Calculated properties

DFT-r2SCAN run on BaIn2O4 (P21/c) finished: lattice parameter a = 10.434 angstrom, unit cell dimension b = 5.856 angstrom, c = 14.518 angstrom, β = 110.16 °
r2SCAN+D3 run on hcp Y (P63/mmc) finished: Y spin moment = 0.41 Bohr magnetons